When a surface In atom (bonded to 5 O, and to N of the adsorbate; 0.7 Å below the adsorbate-free surface's top heavy atom; one of 2 alike) beside the adsorbed product of the step SiMe3(NMe2) → SiMe3* + NMe2* on bare (111) slab of bixbyite-phase In₂O₃ (surface coverage 0.56 nm⁻²) is calculated with r2SCAN+rVV10 (remark: the product may have lower forms), the shortest bond length In-O is 2.15 Å, the longest bond length In-O is 2.40 Å and the bond length In-N (to the adsorbate) is 2.36 Å.